crystal	system	method	remark	harmonic frequency [cm^-1]
otherwise H-covered Si(110)	gain peak (mostly the Si-H stretch of SiH bonded to three Si) in the infrared difference spectrum (after less before, reacting groups only, field normal to the surface, 20 cm-1 line width) of the step SiHCl3(g) → SiCl3* + H* (at two bonded surface atoms (bare Si and bare Si)), 1.3 nm² cell	r2SCAN+rVV10	the product may have lower forms	2180
amorphous SiO2 with 4.1 OH per nm²	band of the O-H stretch of hydrogen-bonded OH bonded to Si (the lower in wavenumber of 2 such; one mode per cell) at the reacting site before the step O-H* + SiMe2(NMe2)2 → O-SiMe(NMe2)2* + CH4, 1.5 nm² cell	rev-vdW-DF2	such values missed their lab check in r2SCAN+rVV10; one small patch, and a learned potential made the glass	3288